Fe substituting for Ru in RuPdGa2 (Fm-3m) (1 in 8) was studied in MACE-MPA-0 (machine-learned potential), where its substitution energy E_sub equals 0.9 eV.

Within HSE06, a Ga_{Sb} center in Zr6PtSb2 (No. 157) (1 in 12) is found to have a substitution energy E_sub of 1.1 eV.

Ag substituting for Mg in SrMgCu2Si2 (P-3m1) (1 in 4) was studied in TM (remark: doubtful: it includes the strain energy of another functional's geometry), where its substitution energy E_sub equals 0.7 eV.

Within r²SCAN, a Cd_{Ag} center in Ru6CoAg (No. 123) (1 in 4) is found to have a substitution energy E_sub of -0.2 eV.

Sn substituting for Sb in Ti6VSb2 (P-62m) (1 in 6) was studied in r²SCAN, where its substitution energy E_sub equals 0.6 eV.

Within PBEsol, a C_{O} center (site 3 of 3) in CaV2O6 (No. 12) (1 in 18) is found to have a substitution energy E_sub of 8.6 eV.

A Ba_{Rb} center in Cs3RbK2Bi2 (No. 156) (1 in 4) was studied in r2SCAN+SOC (remark: doubtful: it includes the strain energy of another functional's geometry), where its substitution energy E_sub equals -0.1 eV.

An As_{S} center (site 1 of 2) in ordered Hg0.5Zn0.5S (No. 33) (1 in 16) was studied in HSE06 (remark: doubtful: it includes the strain energy of another functional's geometry), where its substitution energy E_sub equals 2.5 eV.

Within optB88-vdW, a Hf_{Ta} center in Ti2TaSb (No. 131) (1 in 8) (remark: doubtful: it includes the strain energy of another functional's geometry) is found to have a substitution energy E_sub of -0.2 eV.

A Ga_{Zn} center in ZnInSn (No. 216) (1 in 8) was studied in PBEsol, where its substitution energy E_sub equals 0.1 eV.

A Pb_{Ti} center in TiPdTe4 (No. 164) (1 in 4) was studied in r2SCAN+SOC (remark: doubtful: it includes the strain energy of another functional's geometry), where its substitution energy E_sub equals 2.2 eV.

Within TM, a Ni_{N} center in CN (No. 58) (1 in 24) (remark: doubtful: it includes the strain energy of another functional's geometry) is found to have a substitution energy E_sub of 4.1 eV.

Al substituting for Ge in CuIrGeS4 (Imma) (1 in 4) was studied in LDA (remark: doubtful: it includes the strain energy of another functional's geometry), where its substitution energy E_sub equals -1.3 eV.

Within HSE06, a Se_{Sb} center in GaAl5As5Sb (No. 156) (1 in 4) (remark: doubtful: it includes the strain energy of another functional's geometry) is found to have a substitution energy E_sub of -0.3 eV.

A Si_{O} center (site 1 of 4) in Ba2ZnO3 (No. 15) (1 in 12) was studied in HSE06, where its substitution energy E_sub equals 5.7 eV.

A Cl_{O} center (site 2 of 3) in NaLi2AsO4 (No. 31) (1 in 16) was studied in r²SCAN, where its substitution energy E_sub equals 3.0 eV.

A Cs_{Ba} center (12-fold site) in Ba2SrIn (No. 99) (1 in 16) was studied in HSE06, where its substitution energy E_sub equals 0.5 eV.

A Se_{S} center (site 3 of 3) in Zr2SnS6 (No. 164) (1 in 24) was studied in rVV10, where its substitution energy E_sub equals 0.6 eV.

Within r²SCAN, an As_{Te} center in Cu2HgGeSe2Te2 (No. 5) (1 in 8) is found to have a substitution energy E_sub of 0.5 eV.

Within r²SCAN, Al substituting for Ga (8-fold site) in CaRhGa3 (I4mm) (1 in 15) is found to have a substitution energy E_sub of -0.2 eV.

Se substituting for Sb (site 3 of 3) in Ga4AlAs2Sb3 (Cm) (1 in 9) was studied in r²SCAN, where its substitution energy E_sub equals 0.1 eV.

Within HSE06, Te substituting for As (site 7 of 7) in In5Ga2As7 (P1) (1 in 14) (remark: doubtful) is found to have a substitution energy E_sub of 0.7 eV.

Fe substituting for Ta in double perovskite Sr2AlTaO6 (Fm-3m) (1 in 4) was studied in r2SCAN+rVV10, where its substitution energy E_sub equals 7.5 eV.

A Ge_{Si} center (site 7 of 10) in Sn2Si5 (No. 1) (1 in 20) was studied in SCAN (remark: doubtful: it includes the strain energy of another functional's geometry), where its substitution energy E_sub equals 0.0 eV.

A K_{La} center (next to 8 Ge and 4 Pt) in La2PtGe3 (No. 25) (1 in 8) was studied in r²SCAN, where its substitution energy E_sub equals 2.5 eV.

Within PBEsol, a Sb_{Ti} center in delta′-Ti2N (1 in 20) is found to have a substitution energy E_sub of 4.4 eV.

A Pb_{Ga} center in LaCu2Ga3 (No. 191) (1 in 18) was studied in HSE06, where its substitution energy E_sub equals 1.1 eV.

Within r2SCAN+rVV10, a Hg_{Cd} center (next to 3 S and 1 Se) in Mg3Cd3S2Se4 (No. 156) (1 in 12) is found to have a substitution energy E_sub of 1.2 eV.

Pt substituting for Ir (site 1 of 3) in Ca2Ir4InGe3 (C222) (1 in 12) was studied in PBEsol, where its substitution energy E_sub equals -0.3 eV.

A Ni_{In} center in h-YInO3 (1 in 6) was studied in r2SCAN+rVV10, where its substitution energy E_sub equals 2.9 eV.

Within HSE06, an In_{Zn} center in La4Ag3Zn (No. 123) (1 in 4) is found to have a substitution energy E_sub of -0.5 eV.

Within r²SCAN, a Bi_{Se} center in Cd2HgSeTe2 (No. 36) (1 in 6) is found to have a substitution energy E_sub of 2.1 eV.